HgZn₂SeTe₂ [P3m1] / PET-MAD-S 1.6 (machine-learned potential) (remark: without LO-TO splitting) / highest Γ-point phonon frequency 213 cm⁻¹
YZrB₄ [P6/mmm], 2 + 2 superlattice / MACE-MPA-0 (machine-learned potential) / cell volume per atom 11 Å3/atom
Au₂In₃Sb [R3m] / HISS / calculated E_gap 0.0 eV
K₃Mg₂F₇ [I4/mmm] / r2SCAN+D3(BJ)-ATM / calculated E_gap 7.8 eV
InGaNBi [Pmn21] / HSE06 / density of electronic states g(E) within roughly 0.2 eV on either side of the Fermi level 0.163 states/eV per atom
Zn₄OTe₂S [P4̄2m] / r²SCAN / cell volume per atom 21 Å3/atom
barium carbonate [C2/m] / HISS+SOC / calculated minimum direct energy gap 6.943 eV
L12 FePd₃, at 5 GPa / HSE06 / cell volume per atom 14 Å3/atom
TaMnIr₂ [I4̄m2] / GGA-PBEsol (remark: not the ground state; without LO-TO splitting) / highest Γ-point phonon frequency 236 cm⁻¹
CaMg₅As₄ [P3̄m1] / HSE06 / a 4.310 Å / c lattice constant 13.84 Å / ρ_calc 3.440 g/cc / mean distance to the closest neighbouring atom 2.699 Å / minimum distance from Ca to its nearest neighbors 3.069 Å / largest Ca–ligand distance in the first coordination shell 3.069 Å
MnFe₂In [Fm3̄m] / LDA (remark: not the ground state) / net magnetic moment μ 0.5 μ_B/atom
GaAl₅P₆ [Pmm2] / GGA-PBEsol (remark: without LO-TO splitting) / highest Γ-point phonon frequency 454 cm⁻¹
Ag2ScGaSe2Te2 [C2] / HSE06 (remark: without LO-TO splitting) / highest Γ-point phonon frequency 276 cm⁻¹
TiRh₂Ni [P4/mmm] / GGA-PBEsol / formation energy per atom -0.6 eV per atom
Hf₃NbTa₄Ge₄ [Amm2] / r²SCAN / ρ_calc 12.64 g/cc / mean distance to the closest neighbouring atom 2.732 Å / a 5.430 Å / b-axis length 5.430 Å / c lattice constant 14.63 Å / average bond length from Hf to its 5 closest atoms 2.770 Å
BaAu₂B₂ [I4/mmm] / r²SCAN / ρ_calc 9.307 g/cc / mean distance to the closest neighbouring atom 2.516 Å / a 4.156 Å / c lattice constant 11.42 Å / average Au-site bond length (4 nearest neighbors) 2.262 Å
Tl2SCl6 [Fm-3m], on the lattice of Cs2SCl6 / GGA-PBEsol (remark: without LO-TO splitting) / highest Γ-point phonon frequency 333 cm⁻¹
Zr₅VN₆ [P3̄m1] / r²SCAN (remark: not the ground state; doubtful) / formation energy per atom -1.8 eV per atom
AuPO4 [I-4] / optB88-vdW (remark: doubtful: it includes the strain energy of another functional's geometry) / formation energy per atom -1.2 eV per atom
SbInF₆ [R3̄] / GGA-PBEsol / formation energy per atom -2.4 eV per atom
YCuP [P6̄2m] / GGA-PBEsol / calculated E_gap 0.0 eV
ZnGa₃Si₄ [Imm2], on the lattice of ZnGa3Al4 / LDA / calculated E_gap 0.0 eV
MgZn4O5 [I4/mmm], +1.5% biaxial strain in the (100) plane / GGA-PBEsol (remark: without LO-TO splitting) / highest Γ-point phonon frequency 530 cm⁻¹
ordered Cs₂NaAs₀.₅P₀.₅ [P6̄m2] / AM05 / calculated E_gap 0.4 eV